Formula; Symmetry; Functional; Shear modulus G [GPa]; Elastic modulus [GPa]
ZnGa6SiAs8; F-43m; r2SCAN meta-GGA; 46; 114
MoCs3O4; No. 11; r2SCAN+U; 7; 19
GaGe2Si4As; No. 160; r2SCAN meta-GGA; 61; 147
Bi2Sb2Te3; No. 166; r2SCAN+D4; 19; 48
(OF2)(PF5); P21; r2SCAN+rVV10; 5; 12
TaAlB4; P6/mmm; r2SCAN+rVV10; 189; 450
ScAgP2S6; No. 163; r2SCAN+rVV10; 17; 43
Mg2TeSe; No. 156; r2SCAN+rVV10; 14; 39
Cu2Pd2H3; No. 65; GGA-PBEsol; 47; 130
2H-tin disulfide; -; r2SCAN meta-GGA; 17; 42
MgI (magnesium monoiodide); No. 194; r2SCAN+rVV10; 7; 19
TiTa2; P-3m1; r2SCAN+rVV10; 53; 145